cyclo[CH(SiCl3)CHCHCHCH](ads) on NbSi2(10-12), Si-terminated / rev-vdW-DF2 (remark: this method missed its lab check on binding energies) / free energy of adsorption with harmonic vibrational contributions at 200 °C and 10 Pa: 0.12 eV / free energy of adsorption with harmonic vibrational contributions at 300 °C and 10 Pa: 0.43 eV / free energy of adsorption with harmonic vibrational contributions at 400 °C and 10 Pa: 0.73 eV
MoOBr3 adsorbed on the Mo/N-terminated (001) surface of β-Mo2N / r²SCAN+rVV10//rev-vdW-DF2 (remark: the same calculation in rev-vdW-DF2 missed its lab check on binding energies) / free energy of adsorption with harmonic vibrational contributions at 200 °C and 10 Pa: -4.52 eV / free energy of adsorption with harmonic vibrational contributions at 300 °C and 10 Pa: -4.20 eV / free energy of adsorption with harmonic vibrational contributions at 400 °C and 10 Pa: -3.89 eV
HiPr-amd adsorbed on Co(0001), HiPr-amd: N,N'-diisopropylacetamidine / r²SCAN+rVV10//rev-vdW-DF2 (remark: the same calculation in rev-vdW-DF2 missed its lab check on binding energies) / free energy of adsorption with harmonic vibrational contributions at 200 °C and 10 Pa: 0.02 eV / free energy of adsorption with harmonic vibrational contributions at 300 °C and 10 Pa: 0.36 eV / free energy of adsorption with harmonic vibrational contributions at 400 °C and 10 Pa: 0.69 eV
CH3CH2CH3 adsorbate on Ru(10-15) / rev-vdW-DF2 (remark: this method missed its lab check on binding energies) / free energy of adsorption with harmonic vibrational contributions at 200 °C and 10 Pa: 0.48 eV / free energy of adsorption with harmonic vibrational contributions at 300 °C and 10 Pa: 0.71 eV / free energy of adsorption with harmonic vibrational contributions at 400 °C and 10 Pa: 0.95 eV
CH3Br adsorbate on Mo(110) / r²SCAN+rVV10//rev-vdW-DF2 (remark: the same calculation in rev-vdW-DF2 missed its lab check on binding energies) / free energy of adsorption with harmonic vibrational contributions at 200 °C and 10 Pa: 0.08 eV / free energy of adsorption with harmonic vibrational contributions at 300 °C and 10 Pa: 0.30 eV / free energy of adsorption with harmonic vibrational contributions at 400 °C and 10 Pa: 0.52 eV
NiI2* on Al/Ni-terminated NiAl(110) / RPBE//rev-vdW-DF2 (remark: the same calculation in rev-vdW-DF2 missed its lab check on binding energies) / free energy of adsorption with harmonic vibrational contributions at 200 °C and 10 Pa: -0.91 eV / free energy of adsorption with harmonic vibrational contributions at 300 °C and 10 Pa: -0.63 eV / free energy of adsorption with harmonic vibrational contributions at 400 °C and 10 Pa: -0.36 eV
C2H4 adsorbed on Si-terminated tetragonal WSi2(112) / rev-vdW-DF2 (remark: this method missed its lab check on binding energies) / free energy of adsorption with harmonic vibrational contributions at 200 °C and 10 Pa: -0.11 eV / free energy of adsorption with harmonic vibrational contributions at 300 °C and 10 Pa: 0.15 eV / free energy of adsorption with harmonic vibrational contributions at 400 °C and 10 Pa: 0.40 eV
CH3NCH2* on Si-terminated C54-TiSi2(111) / rev-vdW-DF2 (remark: this method missed its lab check on binding energies) / free energy of adsorption with harmonic vibrational contributions at 200 °C and 10 Pa: -0.36 eV / free energy of adsorption with harmonic vibrational contributions at 300 °C and 10 Pa: -0.08 eV / free energy of adsorption with harmonic vibrational contributions at 400 °C and 10 Pa: 0.19 eV